| Formula | Symmetry | System | Functional | 300 K emission peak width (FWHM) for capture of a VBM hole by the -1 charge state [eV] |
|---|---|---|---|---|
| LaMg₂NbN₄ | Pmn2₁ | Eu atom occupying a La lattice site | r2SCAN with HSE06 band edges | 0.39 |
| ordered Sr₀.₇₅Ca₀.₂₅O | Cmmm | N atom occupying an O lattice site, 4h site at (0.26, 0, 0.5) | r2SCAN with HSE06 band edges | 0.56 |